We ran HSE06+D3(BJ) on a neutral selenium vacancy (V_Se) (site 1 of 8) in TiSnPt2Se8 (P3m1, No. 156) (supercell of 36 atoms) and found that its density of states within about 0.4 eV of the Fermi level is 0.217 states/eV per atom.
When Ti4Fe3Rh (P4/mmm, No. 123) is calculated with PBEsol, the volume is 12.9 Å³ per atom.
When a neutral As vacancy in InGaAsSb (Pmn21) (32-atom cell, from the pure elements) is calculated with r2SCAN+SOC (remark: doubtful: it includes the strain energy of another functional's geometry), the defect formation energy is 2.87 eV.
When Cr substituting for W in W2N3 (P63/mmc) (1 in 16) is calculated with PBEsol+DMFT, the largest lasting moment of a d shell in the paramagnet is 0.362 μB and the largest instantaneous moment of a d shell is 1.865 μB.
When Pb substituting for Sb in Ti6CSb (R-3) (1 in 4) is calculated with HSE06, the substitution energy is 1.29 eV.
When CaC4O4 (calcium squarate) (I41/amd, No. 141) is calculated with PET-OMat-S (machine-learned potential), the volume is 13.9 Å³ per atom.
When HgSbTeI (Cm) is calculated with r2SCAN-L, the computed widest gap near the Fermi level is 0.929 eV and the computed gap between filled and empty levels is 0.929 eV.
When an AgCuAu2Sn2(100) slab (Immm, No. 71) (film 4.0 angstroms in thickness) is calculated with r²SCAN, the surface energy is 0.71 J/m².